Computed values

r²SCAN+U predicts that K3O8PuV2 [C2/m] has a volume magnetization μ_0M of 0.25 T.